Relaxed structures from a DFT study of Hg on In's site in InP (F-43m)

They can include metastable forms, forms that only their symmetry keeps from distorting, and reference structures, such as a clean host or a free molecule. Many lattices were held, and may come from another functional. Learned potentials proposed many of the starting structures, and made any amorphous part.

A supercell with the defect (1 Hg, 107 In and 108 P atoms, charge -1), relaxed in r2SCAN:
216
Lattice="0 0 17.7201 0 17.7203 0 -17.7203 0 0" pbc="T T T"
In -17.715 0.007 0.006
In -11.816 0.004 -0.001
In -5.905 0.002 0
In -14.742 2.969 0.012
In -8.866 2.953 -0.001
In -2.947 2.961 0.007
In -17.706 5.932 0.014
In -11.828 5.882 0.013
In -5.906 5.906 0.003
In -14.793 8.846 0.016
In -8.868 8.855 0.006
In -11.823 11.806 0.008
In -5.906 11.813 -0.002
In -0.002 11.81 0
In -14.768 14.765 0.005
In -8.863 14.764 0.001
In -2.952 14.767 -0.001
P -16.243 1.486 1.476
P -10.332 1.47 1.478
P -4.429 1.477 1.476
P -13.299 4.439 1.484
P -7.387 4.43 1.477
P -1.466 4.43 1.476
P -16.238 7.376 1.485
P -10.346 7.383 1.477
P -4.427 7.382 1.477
P -13.291 10.326 1.479
P -7.383 10.337 1.476
P -1.484 10.343 1.478
P -16.244 13.286 1.479
P -10.339 13.289 1.476
P -4.432 13.293 1.476
P -13.292 16.246 1.478
P -7.382 16.241 1.475
P -1.476 16.243 1.477
In -11.828 2.968 2.926
In -17.708 8.845 2.929
In -14.767 0.012 2.954
In -2.957 -0.001 2.956
In -17.707 2.968 2.978
In -5.908 2.955 2.952
Hg -14.768 5.908 2.954
In -8.871 5.906 2.954
In -2.942 5.905 2.953
In -11.827 8.847 2.981
In -5.906 8.855 2.954
In -14.768 11.8 2.956
In -8.858 11.818 2.955
In -2.956 11.815 2.952
In -17.717 14.766 2.955
In -11.817 14.766 2.953
In -5.907 14.768 2.952
In -8.859 17.718 2.952
P -13.29 1.487 4.429
P -7.385 1.477 4.43
P -1.484 1.471 4.428
P -16.235 4.436 4.423
P -10.348 4.431 4.429
P -4.428 4.43 4.428
P -13.296 7.375 4.424
P -7.386 7.382 4.43
P -1.467 7.381 4.43
P -16.245 10.325 4.431
P -10.329 10.345 4.429
P -4.43 10.336 4.431
P -13.292 13.287 4.43
P -7.38 13.293 4.431
P -1.477 13.29 4.432
P -16.243 16.247 4.43
P -10.339 16.244 4.43
P -4.433 16.241 4.432
In -11.822 0.007 5.899
In -5.908 0.004 5.905
In -0.001 0.006 5.906
In -14.79 2.966 5.894
In -8.868 2.961 5.899
In -2.95 2.953 5.907
In -17.707 5.879 5.892
In -11.824 5.933 5.895
In -5.908 5.905 5.904
In -14.74 8.847 5.893
In -8.864 8.862 5.906
In -2.947 8.852 5.899
In -17.714 11.806 5.9
In -11.813 11.811 5.907
In -5.906 11.812 5.906
In -14.768 14.767 5.904
In -8.864 14.768 5.905
In -2.951 14.768 5.907
P -16.242 1.471 7.389
P -10.338 1.477 7.382
P -4.431 1.476 7.383
P -13.289 4.431 7.374
P -7.385 4.428 7.383
P -1.483 4.431 7.39
P -16.243 7.382 7.373
P -10.328 7.383 7.391
P -4.43 7.382 7.382
P -13.292 10.344 7.391
P -7.382 10.338 7.384
P -1.477 10.335 7.382
P -16.245 13.29 7.382
P -10.336 13.292 7.384
P -4.429 13.29 7.383
P -13.29 16.244 7.382
P -7.383 16.244 7.383
P -1.477 16.244 7.384
In -14.765 5.906 8.849
In -8.862 0.002 8.858
In -2.954 0.002 8.859
In -11.821 2.961 8.854
In -5.908 2.954 8.857
In 0.001 2.955 8.855
In -8.857 5.906 8.864
In -2.957 5.903 8.861
In -17.715 8.852 8.851
In -11.812 8.863 8.856
In -5.904 8.859 8.858
In -14.766 11.818 8.861
In -8.86 11.816 8.86
In -2.952 11.811 8.858
In -11.816 14.767 8.857
In -5.905 14.767 8.86
In -0.001 14.765 8.858
In -14.768 17.718 8.862
P -13.29 1.477 10.337
P -7.384 1.476 10.337
P -1.477 1.477 10.337
P -16.242 4.431 10.335
P -10.338 4.429 10.337
P -4.433 4.428 10.34
P -13.29 7.383 10.333
P -7.381 7.385 10.339
P -1.476 7.382 10.336
P -16.244 10.335 10.335
P -10.335 10.338 10.338
P -4.429 10.337 10.336
P -13.29 13.293 10.34
P -7.382 13.291 10.338
P -1.477 13.289 10.336
P -16.246 16.242 10.338
P -10.338 16.243 10.337
P -4.429 16.244 10.337
In -11.816 0.002 11.814
In -5.905 -0.001 11.815
In 0.001 0.003 11.815
In -14.766 2.956 11.814
In -8.864 2.954 11.814
In -2.951 2.954 11.814
In -17.716 5.906 11.815
In -11.816 5.908 11.814
In -5.908 5.906 11.813
In -14.766 8.856 11.813
In -8.861 8.86 11.816
In -2.952 8.86 11.812
In -11.814 11.812 11.814
In -5.905 11.813 11.813
In -0.001 11.811 11.812
In -14.769 14.767 11.813
In -8.86 14.766 11.815
In -2.951 14.767 11.813
P -16.244 1.478 13.291
P -10.337 1.475 13.29
P -4.429 1.477 13.291
P -13.29 4.432 13.293
P -7.381 4.428 13.288
P -1.476 4.43 13.291
P -16.242 7.383 13.293
P -10.338 7.386 13.291
P -4.433 7.384 13.287
P -13.29 10.337 13.29
P -7.383 10.339 13.29
P -1.477 10.337 13.288
P -16.245 13.292 13.287
P -10.338 13.29 13.291
P -4.429 13.291 13.29
P -13.29 16.24 13.288
P -7.383 16.243 13.29
P -1.477 16.244 13.29
In -14.765 -0.001 14.764
In -8.862 -0.001 14.766
In -2.951 0.002 14.768
In -17.712 2.961 14.773
In -11.814 2.953 14.77
In -5.907 2.952 14.769
In -14.765 5.908 14.78
In -8.86 5.905 14.763
In -2.956 5.908 14.765
In -11.821 8.854 14.774
In -5.907 8.861 14.766
In -0.001 8.861 14.77
In -14.769 11.815 14.765
In -8.862 11.812 14.768
In -2.952 11.813 14.766
In -11.815 14.766 14.769
In -5.906 14.767 14.768
In -0.001 14.767 14.767
P -13.292 1.47 16.236
P -7.383 1.475 16.243
P -1.476 1.478 16.244
P -10.331 4.432 16.236
P -4.43 4.429 16.243
P -7.384 7.384 16.243
P -1.483 7.382 16.237
P -16.243 10.343 16.238
P -10.338 10.337 16.244
P -4.431 10.338 16.242
P -13.291 13.289 16.244
P -7.384 13.29 16.243
P -1.477 13.291 16.243
P -16.244 16.243 16.244
P -10.337 16.242 16.243
P -4.429 16.244 16.243
P -16.243 4.432 16.253
P -13.291 7.385 16.255
In -2.951 8.861 17.718
